crystal  symmetry  method  Fermi-level band narrowing in r2SCAN-based single-shot GW [%]  occupied bandwidth from G₀W₀ on top of r²SCAN [eV]  G_0W_0(r²SCAN) QP spectral weight Z at the Fermi energy
Ba2HgSbO6  Fm-3m, #225  G0W0 from r2SCAN  -12  7.00  0.58
Ba2TaNb4O9  P4/mmm, #123  G0W0 from r2SCAN  -2  9.13  0.65
RbKBi2O6  P4/mmm, #123  G0W0 from r2SCAN  -2  12.65  0.52
Ba2HfNbO6  Fm-3m, #225  G0W0 from r2SCAN  10  0.56  0.61
TlSnO3  Pm-3m, #221  G0W0 from r2SCAN  3  9.91  0.57
Bi4Se2S  R-3m, #166  G0W0 from r2SCAN  -8  6.28  0.73
tin sesquiselenide  P-3m1, #164  G0W0 from r2SCAN  -3  8.60  0.70
Sr2MgSbO6  Fm-3m, #225  G0W0 from r2SCAN  9  5.98  0.46